DFT results

Formula, Symmetry, Method, Result
YAg(CO3)2, C2/c, r2SCAN+SOC, Eg (r2SCAN+SOC) 3.60 eV
scandium hafnium nitride Sc2HfN3, P-3m1, r2SCAN meta-GGA, number of electrons in occupied 3d states per Sc atom 1.5; occupied Sc 3d band centre relative to EF -4.07 eV; number of electrons in occupied 5d states per Hf atom 2.2; occupied Hf 5d band centre relative to EF -4.90 eV; number of electrons in occupied 2p states per N atom 4.2; occupied N 2p band centre relative to EF -4.64 eV
strontium bismuth fluoride Sr2BiF2, I4/mmm, r2SCAN meta-GGA, bulk elastic modulus 46 GPa
sodium bismuth zinc telluride NaBiZnTe3, P21/m, r2SCAN+rVV10, average Bader volume per Na atom 11.0 Å³; average Bader volume per Bi atom 25.9 Å³; average Bader volume per Zn atom 16.1 Å³; average Bader volume per Te atom 45.4 Å³